First-principles data

According to r²SCAN+U, CuH₂O₁₂Se₄Sr₂ [P1̄] has a magnetic moment of 0.00 μB per atom.
At the r²SCAN+rVV10 level, SbSeY₃ [Pnma] shows a magnetic moment of 0.00 μB per atom.